DFT results

formula	symmetry	system	method	remark	formation energy [eV/atom]
Bi2Fe4O9	Pbam	-	r2SCAN+rVV10	not the ground state; doubtful: it includes the strain energy of another functional's geometry	-1.51
tetragonal Fe$_5$Ga$_3$N	#107	-	DFT-PBEsol	-	-0.17
triclinic Ga$_5$In$_3$NAs$_7$	#1	-	DFT-r2SCAN	-	-0.17
orthorhombic Co$_5$Mn$_6$Ge	#65	-	DFT-r2SCAN	-	-0.22
tetragonal Ni$_2$CoMoSi$_5$	#119	-	DFT-r2SCAN	-	-0.28
InGaTe2	I4/mcm	-	DFT-r2SCAN	doubtful: it includes the strain energy of another functional's geometry	-0.35
HfMoSn2Se8	C2/m	-	r2SCAN+rVV10	not the ground state	-0.67
monoclinic Sc$_4$SiGe$_3$	#8	-	rMS-RPBEl	doubtful: it includes the strain energy of another functional's geometry	-0.84
monoclinic TaZrHfTe$_2$Se$_4$	#8	-	HSE06+D3(BJ)	-	-1.11
monoclinic InLaCa$_2$S$_4$	#10	-	DFT-r2SCAN	-	-1.97
PbBiAsO5	P-1	-	MACE-MPA-0 (machine-learned potential)	-	-1.49
tetragonal Mo$_5$B$_2$As	#140	-	r2SCAN+SOC	-	-0.30
rhombohedral SrBa$_2$Si$_3$O$_9$	#166	-	revTPSS	doubtful: it includes the strain energy of another functional's geometry	-2.87
trigonal Ti$_6$Si$_2$CF$_6$	#162	-	r2SCAN+D3(BJ)	-	-2.00
monoclinic Re$_2$WMoS$_4$Te$_4$	#8	-	r2SCAN+SOC	doubtful: it includes the strain energy of another functional's geometry	-0.36
hexagonal AuTa$_4$C$_2$As	#187	-	DFT-r2SCAN	-	-0.59
Mg4Sn3	Immm	-	DFT-PBEsol	-	-0.16
TiTe3	P21/m	-	rev-vdW-DF2	-	-0.51
orthorhombic InGa$_5$Sb$_3$Bi$_2$As	#25	-	DFT-PBEsol	-	-0.06
cubic Mo$_4$Al$_3$TaNb$_8$	#221	-	DFT-PBEsol	-	-0.09
copper(II) tetracyanidoborate	-	freestanding sheet	DFT-HSE06	-	0.33
tetragonal Ga$_2$ZrHf	#119	-	r2SCAN+rVV10	-	-0.68
monoclinic Sn$_3$NbS$_8$	#12	sheet, 1L nanosheet	r2SCAN+D3(BJ)	-	-0.64
Sr2NbN3	C2/c	-	DFT-PBEsol	-	-1.17